## Co6ZnGaGe4 (P6/mmm)
PBEsol+SOC results
D(E) averaged from about 0.4 eV below to about 0.4 eV above E_F: 0.884 states/eV per atom
highest spin magnetic moment among all atomic sites: 0.443 μ_B
maximum on-site orbital magnetic moment (absolute value): 0.034 μ_B